Q: What does DFT (r2SCAN) give for tetragonal Sr2MgZn3Ge4 in P-4m2?
A: The interband ε2 (3 eV) is 22 and the interband ε2 (5 eV) is 7.0.

Q: What does DFT (r2SCAN) give for monoclinic Y6Si2AsS3 in C2/m?
A: The field gradient Vzz (Si) is -0.13 ×10²¹ V/m², the field gradient's asymmetry (Si) is 0.83, the field gradient Vzz (As) is 1.89 ×10²¹ V/m², the field gradient's asymmetry (As) is 0.26, the quadrupole coupling size (As) is 14.2 MHz and the highest NQR line (As) is 7.17 MHz.

Q: What does DFT (r2SCAN) give for CoNi3Si2 in Ibam?
A: The interband ε2 (3 eV) is 13 and the interband ε2 (5 eV) is 11.

Q: What does r2SCAN+rVV10 shifted to the HSE06 gap give for CdGaSbSe in R3m?
A: The calculated onset above band gap is 0.11 eV, the onset of direct absorption at 10 per μm is 2.25 eV, the direct absorption at 589 nm is 9.6 per μm and the efficiency of an ideal solar cell 0.5 μm thick by direct absorption is 26.6 %.

Task: estimate the DFT (r2SCAN) result for tetragonal Y2NiCu3Ge4 in P-4m2.
Answer: mean Bader charge (Y) 1.74 e, mean Bader charge (Ni) -0.40 e, mean Bader charge (Cu) -0.37 e and mean Bader charge (Ge) -0.49 e

Q: What does DFT (r2SCAN) give for hexagonal MnNb4S8 in P63/mmc?
A: The plasma frequency is 1.88 eV, the rms Fermi velocity is 2.53 ×10⁵ m/s, the resistivity times mean free path is 38.6 ×10⁻¹⁶ Ω m², the lowest plasma frequency is 1.23 eV, the highest plasma frequency is 2.14 eV and the resistivity times mean free path along best axis is 30.4 ×10⁻¹⁶ Ω m².

Task: estimate the r2SCAN+rVV10 result for monoclinic YAs3S6 in P21/m.
Answer: energy above hull 43 meV/atom, cohesive energy 3.89 eV/atom and density 3.76 g/cm³

Task: estimate the DFT (r2SCAN) result for TiNiRhGe in I-4m2.
Answer: reflectance (450 nm) 51 %, reflectance (550 nm) 55 %, reflectance (633 nm) 54 % and reflectance (650 nm) 54 %

Q: What does r2SCAN+rVV10 shifted to the HSE06 gap give for monoclinic Ag2In2SiSe6 in Cc?
A: The calculated onset above band gap is 0.31 eV, the onset of direct absorption at 10 per μm is 2.95 eV, the direct absorption at 589 nm is 4.1 per μm and the efficiency of an ideal solar cell 0.5 μm thick by direct absorption is 23.0 %.

Q: What does DFT (r2SCAN) give for Nb3NiAl3Ge2 in P-62m?
A: The mean Bader basin volume (Nb) is 15.8 Å³, the mean Bader basin volume (Ni) is 22.2 Å³, the mean Bader basin volume (Al) is 7.5 Å³ and the mean Bader basin volume (Ge) is 22.1 Å³.

Q: What does DFT (r2SCAN) give for cubic Li2AuBi in F-43m?
A: The interband ε2 (0.5 eV) is 24, the interband ε2 (0.75 eV) is 19, the interband ε2 (1 eV) is 16, the interband ε2 (1.25 eV) is 15, the interband ε2 (1.5 eV) is 13 and the interband ε2 (2 eV) is 12.

Q: What does DFT (r2SCAN) give for DyTm2N3 in P-3m1 (remark: 4f levels left out)?
A: The calculated least direct gap is 0.90 eV.

Task: estimate the DFT (r2SCAN) result for rhombohedral MnCo3Sb12 in R-3.
Answer: electrons per atom (filled shells, Mn 3d) 5.7, band centre from the Fermi level (filled shells, Mn 3d) -3.08 eV, electrons per atom (filled shells, Co 3d) 8.0, band centre from the Fermi level (filled shells, Co 3d) -2.01 eV, electrons per atom (filled shells, Sb 5s) 1.7 and band centre from the Fermi level (filled shells, Sb 5s) -9.60 eV

Q: What does r2SCAN + spin-orbit coupling give for monoclinic LaFeGa in C2/m?
A: The magnetic anisotropy constant is 0.59 MJ/m³, the magnetic anisotropy energy is 0.24 meV per magnetic atom, the magnetic anisotropy field is 4.7 T, the magnetic hardness parameter is 2.75, the bound on the energy product is 20 kJ/m³ and the spin magnetisation is 0.31 T.

Q: What does DFT (r2SCAN) give for orthorhombic BaGa2Al4 in Cmmm?
A: The permittivity at 633 nm (ε1) is -7.9 and the permittivity at 633 nm (ε2) is 33.

Q: What does r2SCAN+U+rVV10 give for monoclinic Tl3Co2F7 in C2?
A: The electron density of states mass is 0.91 m_e, the effective density of conduction states at 300 K is 2.2e+19 per cm³, the distance to the next conduction band of its spin is 0.02 eV, the hole mass is 22 m_e, the hole density of states mass is 16 m_e and the effective density of valence states at 300 K is 1.6e+21 per cm³.